First-principles data

- SnGe (P2₁, #4): PET-OMAD-S (machine-learned potential) θD from elastic constants 221.3 K
- MnRh2Al4 (P4/mmm): r2SCAN θD from elastic constants 438.3 K
- LuNbN₂ (P6₃/mmc, #194): r2SCAN θD from elastic constants 609.2 K
- IrSb (F-43m): PET-MAD-S 1.6 (machine-learned potential) θD from elastic constants 110.7 K
- Y4SnPTe2 (Imma): PBEsol θD from elastic constants 291.1 K
- AuAlSnSe₄ (I4̄, #82): HISS θD from elastic constants 198.1 K
- GaAlPSb (Pmc2₁, #26): PET-OMat-S (machine-learned potential) θD from elastic constants 328.8 K
- BaNiSn₂ (Cmcm, #63): r2SCAN θD from elastic constants 241.7 K
- SrCaTiO₄ (Cmcm, #63), on the lattice of SrCaGeO4: r2SCAN θD from elastic constants 649.1 K
- Sc₄SbS₃ (Pmm2, #25): PBEsol θD from elastic constants 448.1 K
- HfV2N2 (Immm): PBEsol θD from elastic constants 565.0 K
- LaCrC₂ (Amm2, #38): PBEsol θD from elastic constants 463.8 K
- BaPdAuGa (R3m, #160), on the lattice of BaPdCuGa: r2SCAN θD from elastic constants 192.5 K
- Al₆N₅As (R3, #146): r2SCAN θD from elastic constants 766.1 K
- SbNi₂GaO₆ (R3, #146): PBEsol θD from elastic constants 542.5 K
- Sn₃Ge₄Si₃ (Imm2, #44): SevenNet-0 (machine-learned potential) θD from elastic constants 204.7 K
- BaZn₂Si (R3m, #160): HSE06 θD from elastic constants 266.0 K
- CaPtPd2 (P4/mmm): PBEsol θD from elastic constants 279.5 K
- MgAg₂TiSe₄ (I4̄, #82): r2SCAN θD from elastic constants 170.8 K
- MgPtO₃ (P6₃22, #182): PBEsol θD from elastic constants 334.0 K
- Al₃BP₃Sb (Amm2, #38): MACE-MPA-0 (machine-learned potential) θD from elastic constants 440.1 K
- Al₄GaN₅ (I4̄m2, #119): PBEsol θD from elastic constants 824.7 K
- α-aluminum: HSE06 θD from elastic constants 383.8 K [lab value: Debye temperature = 385 K (calorimetric)]
- Mo₂Pd₂GeSi (Pmc2₁, #26): r2SCAN θD from elastic constants 372.9 K
- Be₂STe (I4̄2d, #122): PBEsol θD from elastic constants 446.0 K
- Cd₄SSe₂Te (I4̄2m, #121): r2SCAN θD from elastic constants 183.2 K
- Al₄BPAs₄ (Imm2, #44): PET-MAD-S 1.6 (machine-learned potential) θD from elastic constants 450.9 K
- NbNiSi (Imm2, #44): SevenNet-0 (machine-learned potential) θD from elastic constants 347.9 K
- Ti₃HfC₃ (Cmcm, #63): r2SCAN θD from elastic constants 643.7 K
- Nb₂V₂C₃ (C2/m, #12): HSE06 θD from elastic constants 703.2 K
- Sr2RhAl (R3m): HSE06 θD from elastic constants 154.1 K
- Cr₂B₃ (Cmcm, #63): r2SCAN θD from elastic constants 1015 K